DFT results

With HSE06, we obtain for interstitial H in alpha-quartz SiO2 in P3221 (in its lowest form at each charge) (remark: it may have changed its form; not checked against measurements) an ε(+1/-1) − E$_{VBM}$ at +2% biaxial (001) strain of 4.945 eV.
Calculations on a Si vacancy paired with a F dopant on a C site (V$_\text{Si}$–F$_\text{C}$) in 4H-SiC in P6$_3$mc (most stable geometry for each charge state) with HSE06 (remark: its two charges lie on unlike sites or axes; it may have changed its form; not checked against measurements) yield an ε(+1/0) − E$_{VBM}$ at +2% biaxial (001) strain of 1.542 eV.